Computed values

When Mg2Cd2Se3Te (space group Cm, No. 8) (-1.2% (001) biaxial strain) is calculated with PBE, the mean atomic volume is 29.7 Å3/atom.
We ran LDA on Si2C3 (space group I-4m2, No. 119) (uniaxial strain ∥ [001]: -2.4%) and found that its theoretical electronic band gap is 1.19 eV.